Computed values

1. monoclinic In6Al4P7NAs2 in Pm: r2SCAN (remark: doubtful: the cell and its end members may not have kept one structure) energy of mixing from In3Al2N4As and In3Al2P4As in the R3m structure 70.95 meV/atom